DFT results

r²SCAN gives the H–Sn complex (Hᵢ–Sn(Hf)) in monoclinic hafnium oxide in P2₁/c, #14 (charge -1, atom: Hf with 7 O at 2.06 to 2.31 Å and 1 H at 2.08 Å, 2.1 Å from the defect) a ground-state Bader charge of Hf of 2.60 e and a Bader charge difference Δq of Hf (defective minus pristine crystal) of -0.05 e.